Q: What does PBE0-D3(BJ)//ωB97X-D3(BJ) give for the gas-phase dissociative ionization e⁻ + SnMe3(NC4H8) → SnMe3⁺ + NC4H8 + 2 e⁻ (ligand: pyrrolidino) (remark: not checked against measurements)?
A: The E_th (thermochemical, 0 K) is 8.83 eV.

Task: estimate the PBE0-D3(BJ)//ωB97X-D3(BJ) result for the dissociative (e,2e) ionization of gas-phase AlCl3(CO) to CO⁺ and neutral AlCl3 (remark: not checked against measurements).
Answer: E_th (thermochemical, 0 K) 14.54 eV

Q: What does B2GP-PLYP-D3(BJ)//ωB97X-D3(BJ) give for the gas-phase dissociative ionization e⁻ + Me2C=CH2 → CH3C(CH2)2 + H⁺ + 2 e⁻ (parent molecule: isobutene) (remark: this method's mean absolute error is over its lab check's limit)?
A: The E_th (thermochemical, 0 K) is 17.29 eV.

Task: estimate the r2SCAN-D4//ωB97X-D3(BJ) result for the gas-phase dissociative electron attachment e⁻ + TaF2Cl2 → TaF2Cl + Cl⁻ (remark: not checked against measurements).
Answer: E_th (thermochemical, 0 K) 0.85 eV

Task: estimate the ωB97M-V//ωB97X-D3(BJ) result for the gas-phase dissociative electron attachment e⁻ + Ga(C5Me5)Me2 → Ga(C5Me5)Me + CH3⁻ (remark: not checked against measurements).
Answer: E_th (thermochemical, 0 K) 2.97 eV

Q: What does PBE0-D3(BJ)//ωB97X-D3(BJ) give for the gas-phase dissociative ionization e⁻ + AlF3(py) → AlF3 + pyridine⁺ + 2 e⁻ (py: pyridine) (remark: not checked against measurements)?
A: The E_th (thermochemical, 0 K) is 10.80 eV.

Task: estimate the r2SCAN-D4//ωB97X-D3(BJ) result for the gas-phase dissociative ionization e⁻ + TeH(iPr) → TeH⁺ + iPr + 2 e⁻ (remark: not checked against measurements).
Answer: E_th (thermochemical, 0 K) 10.88 eV

Task: estimate the PBE0-D3(BJ)//ωB97X-D3(BJ) result for the gas-phase dissociative ionization e⁻ + pyrrolidine → C4H8N⁺ (SMILES [CH]1CCCN1) + H + 2 e⁻.
Answer: E_th (thermochemical, 0 K) 8.96 eV